DFT results

Crystal  Symmetry  Case  Method  Remark  Result
orthorhombic Sr₂ZnPBi  Cmc2₁, no. 36  under 4 GPa  HSE12  -  theoretical min. direct gap 0.626 eV
monoclinic Si₂HCl₅  P2₁/c, no. 14  under 1.5 GPa  vdW-DF2  -  mean atomic volume 24 A^3/atom
rhombohedral Ni₂Ru₆Sc₃Hf  R3m, no. 160  -  DFT-PBEsol  -  theoretical Eg 0.0 eV
triclinic CuS₂C₂O₆F₆  P-1, no. 2  -1.5% uniaxial strain parallel to [010]  HLE16  -  magnetic moment 0.1 μ_B/atom
rhombohedral MgCaPH  R-3m, no. 166  +1% biaxial strain parallel to (0001)  hybrid DFT (HSE06)  -  strain perpendicular to the (0001) plane -0.639 %
orthorhombic SnScF₅  Immm, no. 71  -  DFT (r2SCAN)  -  mean atomic volume 17 A^3/atom
tetragonal FeAl₅V₂  P-4m2, no. 115  -  PBEsol+DMFT  not the ground state  maximum long-time d-shell magnetic moment in the paramagnetic phase 1.249 μB; largest equal-time local magnetic moment of any d shell 2.064 μB; quasiparticle mass enhancement 1.867
orthorhombic MnK₂S₂  Ibam, no. 72  -1.5% uniaxial strain parallel to [100]  MACE-MPA-0+D3(BJ) (machine-learned potential)  -  strain-induced change in total energy 0.393 meV per atom; uniaxial stress σ (positive in tension) -0.324 GPa